First-principles data

- Ga₃PdTa₂ (P6₃/mmc): r2SCAN colour parameter L* 76, color coordinate a* 0.00, b* -2, chroma C* 2
- Sn₂NiZr₆ (P-62m): r2SCAN colour parameter L* 76, color coordinate a* -1, b* 6, chroma C* 6